DFT results

- ordered ZrS₁.₅Te₀.₅ (space group C2/m, No. 12), neutral Te vacancy (VTe), 36-atom supercell, referenced to the pure elements: PET-OMat-S+D3(BJ) (machine-learned potential) defect formation energy 1.83 eV
- ordered In₀.₂₅Ga₀.₂₅Al₀.₅N (space group P4̄2c, No. 112), neutral Al vacancy (VAl) (site 1 of 2), 32-atom supercell: HSE06 (remark: doubtful) calculated widest gap near the Fermi level 0.689 eV
- Cu2GeTe3 (space group Cc): BLYP density of states within about 0.4 eV of the Fermi level 0.256 states/eV per atom
- CaIrNiP2 (space group I-4m2): optB88-vdW density of states within about 0.2 eV of the Fermi level 0.653 states/eV per atom
- Ge₂Pt₄Sr₃ (110) (space group C2/m, No. 12), d_slab = 7.9 Å: PBEsol surface energy 0.99 J/m²
- Ba₃Ge₂Mg (010) (space group Ibam, No. 72), d_slab = 15.3 Å: HSE06 mean distance to the nearest neighbour 3.091 Å, distance between the film's outermost nuclei 12.99 Å, shortest distance between two atoms 2.904 Å
- B₄Mo₂NbV (space group Amm2, No. 38): PBEsol density of states within about 0.2 eV of the Fermi level 0.438 states/eV per atom, shear modulus (Hill average) 213.2 GPa, Young's modulus (Hill average) 518.6 GPa, Poisson's ratio (Hill average) 0.216, longitudinal speed of sound in a polycrystal 8.700 km/s, transverse speed of sound in a polycrystal 5.236 km/s
- AgBGeO₄ (space group I4̄, No. 82): LAK (remark: doubtful) hole mass (harmonic mean over directions) 3.385 m_e
- Pt₈Sn (001) (space group I4/mmm, No. 139), d_slab = 7.9 Å: r2SCAN density of states within about 0.2 eV of the Fermi level 0.936 states/eV per atom
- Sr3Al2SnO9 (space group P-3m1): OFR2 (remark: doubtful: it includes the strain energy of another functional's geometry) energy of formation -2.57 eV per atom
- CuRhV₆ (space group Pm3̄, No. 200), neutral Rh vacancy (Vac(Rh)), 32-atom supercell, referenced to the pure elements: HSE06 (remark: doubtful: it includes the strain energy of another functional's geometry) defect formation energy 5.01 eV
- Pt3PdNi7 (space group P1), neutral Ni-on-Pt antisite (site 1 of 3), 33-atom cell, from the pure elements: PBEsol defect formation energy 0.31 eV
- ordered Mg₀.₁₂₅Zn₀.₈₇₅Se₀.₁₂₅Te₀.₈₇₅ (space group Pmm2, No. 25): PBEsol energy of formation -0.49 eV per atom
- β-NbPt₃, Mn on the Pt site (MnPt) (site 3 of 4), sublattice concentration 1/24: PBEsol density of states within about 0.4 eV of the Fermi level 0.561 states/eV per atom, spin polarisation near the Fermi level -11.52 %, net spin moment of the cell 3.611 μB, largest spin moment on one atom 3.365 μB
- PdNiIn2Bi (space group P3m1), neutral Bi vacancy, 30-atom cell: r2SCAN density of states within about 0.4 eV of the Fermi level 0.462 states/eV per atom
- Ni3AuO (space group Pm-3m): r2SCAN+rVV10 density of states within about 0.4 eV of the Fermi level 1.231 states/eV per atom
- LaMnSbO6 (space group P312): HSE06 lattice constant a 5.112 Å, lattice constant c 5.216 Å, density 5.791 g/cm³, mean distance to the nearest neighbour 1.968 Å, shortest distance between two atoms 1.898 Å
- BaNiO₅Y₂ (100) (space group Immm, No. 71), d_slab = 3.7 Å: PBEsol (remark: not the ground state) electron affinity 2.56 eV
- ordered Mg₀.₅Zn₂.₅Hf₂ (110) (space group P4/mmm, No. 123), d_slab = 6.9 Å: r2SCAN surface energy 1.63 J/m²
- CuHfInS₂Se (space group P2₁/m, No. 11): r2SCAN hole mass (harmonic mean over directions) 0.427 m_e, energy of mixing from InCuHfSe3 and InCuHfS3 in the P21/m structure 10.93 meV/atom
- Ba₃Pt₃Sr (space group R3̄, No. 148), neutral Sr self-interstitial (Srᵢ), 28-atom supercell: r2SCAN+rVV10+SOC density of states within about 0.4 eV of the Fermi level 0.495 states/eV per atom
- Ta5W4Zn, (101) film, about 13 Å thick ({510} on the underlying cubic axes), with Hf for the outermost Ta: HISS density of states within about 0.2 eV of the Fermi level 0.535 states/eV per atom
- Au2Cu3InSn6 (space group Cm), neutral Cu vacancy (next to 1 Au, 1 Cu and 6 Sn), 36-atom cell: r2SCAN density of states within about 0.4 eV of the Fermi level 0.347 states/eV per atom
- Re3P4 (space group P-1), W substituting for Re (11-fold site), 1 in 15: PBEsol density of states within about 0.4 eV of the Fermi level 0.412 states/eV per atom
- Al₃HfPd₄ (space group R3̄m, No. 166): r2SCAN density of states within about 0.4 eV of the Fermi level 0.427 states/eV per atom
- AgCs₂S₄V (space group Fddd, No. 70), Ti on the vanadium site (Ti(V)), sublattice concentration 1/4: MACE-MPA-0 (machine-learned potential) substitution energy -0.60 eV
- ordered Hf₀.₃₇₅Zr₀.₆₂₅N (space group P1̄, No. 2), neutral Zr vacancy (VZr) (site 2 of 3), 32-atom supercell: r2SCAN mean outward shift of the defect site's first shell of neighbours 0.091 Å, largest shift of a host atom 0.112 Å
- MgRhCuSn (space group F-43m), (110) surface, 4.4 Å film: BEEF-vdW (remark: doubtful) density of states within about 0.2 eV of the Fermi level 0.611 states/eV per atom
- LaPd₆Zr (space group P4/mmm, No. 123), neutral Zr vacancy (VZr), 32-atom supercell: PBEsol (remark: doubtful) density of states within about 0.4 eV of the Fermi level 0.551 states/eV per atom
- rhombohedral BiFeO3 (space group R3c), Au substituting for Bi, 1 in 8: r2SCAN lattice constant c 14.02 Å, change in volume per atom 0.442 %
- ordered In₀.₅Al₀.₅Te (112̄0) (space group R3m, No. 160), d_slab = 6.1 Å: HSE06 (remark: doubtful: this k-mesh is coarse for a metal) electron affinity 3.87 eV
- ordered W₁.₅Mo₀.₅Cr (110) (space group P4/mmm, No. 123), d_slab = 6.5 Å: r2SCAN density of states within about 0.2 eV of the Fermi level 0.860 states/eV per atom